Calculated properties

Task: estimate the optB88-vdW//rev-vdW-DF2 result for the dissociation of adsorbed HCOOH into adsorbed HCOO and H on the Rh(211) surface precovered with 1.7 MeCp ligands per nm² (cell cross-section 1.78 nm^2) (remark: the same calculation in rev-vdW-DF2 missed its lab check on clean surfaces' barriers; the layer has a lower arrangement that the search missed; the clean surface's cell may differ in width).
Answer: energy of the transition state less that on the clean surface, both relative to the gas -0.18 eV

Task: estimate the RPBE//rev-vdW-DF2 result for the reaction Ru(Me-amd)2(CO)2* + O* → Ru(CH3NC(CH3)NCH2)(Me-amd)(CO)2* + OH* on Ru(0001) precovered with 7.5 O per nm² (1.59 nm² cell, Me-amd: N,N'-dimethylacetamidinate) (remark: the clean surface was searched harder than the layer; the clean surface's cell may differ in width).
Answer: energy of the transition state less that on the clean surface, both relative to the gas 2.77 eV